First-principles data

* MgBeCd2Te4 (space group Cm): PBEsol hole effective mass mh* harmonically averaged over directions 0.255 m_0, modulus of rigidity (Hill average) 16.46 GPa, modulus of elasticity (Hill average) 43.79 GPa, VRH Poisson's ratio 0.330, longitudinal acoustic velocity (polycrystalline average) 3.527 km s⁻¹
* rhombohedral RaGa2Br6 (space group R3): mTASK (remark: doubtful) hole effective mass mh* harmonically averaged over directions 2.560 m_0
* monoclinic In3GaAl2N6 (space group C2): PBEsol hole effective mass mh* harmonically averaged over directions 0.331 m_0, modulus of rigidity (Hill average) 77.65 GPa, modulus of elasticity (Hill average) 201.1 GPa, VRH Poisson's ratio 0.295, Vickers hardness (empirical model) 11.73 GPa
* HfS2Cl2 (space group C2/m): optB86b-vdW hole effective mass mh* harmonically averaged over directions 2.643 m_0
* rhombohedral Ta2W2O11 (space group R-3m): r2SCAN+D3(BJ) (remark: doubtful) hole effective mass mh* harmonically averaged over directions 2.261 m_0
* Al6N2P3As (space group Cm): PBEsol (remark: doubtful: the gap is so narrow that the bands may be inverted) hole effective mass mh* harmonically averaged over directions 0.334 m_0
* tetragonal Al4PAs2Sb (space group I-4): optB88-vdW hole effective mass mh* harmonically averaged over directions 0.247 m_0
* rhombohedral Sc2AsPO6 (space group R3m): PBEsol hole effective mass mh* harmonically averaged over directions 4.300 m_0, modulus of rigidity (Hill average) 27.92 GPa, modulus of elasticity (Hill average) 76.03 GPa, stiffness matrix element C11 182.1 GPa, stiffness matrix element C12 114.1 GPa, stiffness matrix element C13 60.27 GPa
* monoclinic Ca2Sc3InO8 (space group Cm): PBEsol (remark: doubtful) hole effective mass mh* harmonically averaged over directions 1.379 m_0
* triclinic HfZrTi2S8 (space group P-1): rVV10 (remark: doubtful: the gap is so narrow that the bands may be inverted) hole effective mass mh* harmonically averaged over directions 0.595 m_0
* Ga4TeSeS2 (space group Cm): rev-vdW-DF2 hole effective mass mh* harmonically averaged over directions 0.360 m_0, median optical transition energy 4.301 eV
* trigonal YAgSe2 (space group P-3m1): PBEsol hole effective mass mh* harmonically averaged over directions 0.281 m_0, modulus of rigidity (Hill average) 22.15 GPa, modulus of elasticity (Hill average) 59.95 GPa, stiffness matrix element C11 106.5 GPa, stiffness matrix element C12 48.17 GPa
* tetragonal Cs2MgMnF6 (space group P4/mmm): PBEsol (remark: doubtful) hole effective mass mh* harmonically averaged over directions 2.104 m_0
* orthorhombic K2SiF2Br2Cl2 (space group Fmmm): PBEsol (remark: doubtful) hole effective mass mh* harmonically averaged over directions 1.159 m_0
* monoclinic InGaAl4Sb2As4 (space group Cm): GAM (remark: doubtful: the gap is so narrow that the bands may be inverted) hole effective mass mh* harmonically averaged over directions 0.075 m_0
* monoclinic Sc2Bi2Se4TeS (space group C2/m): r2SCAN+rVV10 hole effective mass mh* harmonically averaged over directions 0.455 m_0, ΔH_mix relative to Bi4Se4TeS (C2/m) and Sc4Se4TeS (C2/m) 28.86 meV per atom
* monoclinic GaAl4P4As (space group Cm): WC hole effective mass mh* harmonically averaged over directions 0.327 m_0
* monoclinic NaAsS2 (space group C2/c): r2SCAN hole effective mass mh* harmonically averaged over directions 1.028 m_0
* NaLiMnBr2Cl2 (space group Pm): r2SCAN+SOC (remark: doubtful) hole effective mass mh* harmonically averaged over directions 2.468 m_0
* tetragonal Li2CdSiTe4 (space group I-42m): rMS-RPBEl hole effective mass mh* harmonically averaged over directions 1.047 m_0
* KHBr2 (space group I4/mcm): SCAN hole effective mass mh* harmonically averaged over directions 1.109 m_0
* tetragonal Sr4SbAsBr2 (space group I-4m2): GLLB-SC hole effective mass mh* harmonically averaged over directions 0.726 m_0
* tetragonal SrCaSO (space group I4_1md): LMBJ hole effective mass mh* harmonically averaged over directions 1.173 m_0
* tetragonal Cs3Ag2Cl3I2 (space group I4/mmm): PBEsol hole effective mass mh* harmonically averaged over directions 0.531 m_0
* Au3TaSeS3 (space group R3m): PBEsol hole effective mass mh* harmonically averaged over directions 0.467 m_0, modulus of rigidity (Hill average) 20.36 GPa, modulus of elasticity (Hill average) 52.23 GPa, highest phonon frequency at q = 0 for the cell used in the calculation 374.2 cm^-1, ΔH_mix relative to Au3TaSe4 (P-43m) and Au3TaS4 (P-43m) -3.451 meV per atom, VRH Poisson's ratio 0.283
* chalcopyrite ZnSiSb2: MS1 hole effective mass mh* harmonically averaged over directions 0.126 m_0
* rhombohedral MoSSe (space group R3m), 2D form, 4 layers: optB88-vdW hole effective mass mh* harmonically averaged over directions 0.769 m_0
* Mg3ZnW4O16 (space group C2): r2SCAN hole effective mass mh* harmonically averaged over directions 2.447 m_0, ΔH_mix relative to ZnWO4 (P2/c) and MgWO4 (P2/c) -0.253 meV per atom
* monoclinic CuIrS2 (space group P2_1/m): TASK (remark: doubtful) hole effective mass mh* harmonically averaged over directions 0.680 m_0
* monoclinic InGa5Te4S2 (space group Cm), 2D form, 2 layers: r2SCAN+D3(BJ) hole effective mass mh* harmonically averaged over directions 1.677 m_0
* orthorhombic Ba2SrTi2O7 (space group Cmmm): PBEsol (remark: doubtful) hole effective mass mh* harmonically averaged over directions 1.302 m_0
* monoclinic AgPb2ClBr4 (space group C2/m): PBEsol hole effective mass mh* harmonically averaged over directions 1.044 m_0, modulus of rigidity (Hill average) 13.14 GPa, modulus of elasticity (Hill average) 35.27 GPa, VRH Poisson's ratio 0.342, longitudinal acoustic velocity (polycrystalline average) 2.847 km s⁻¹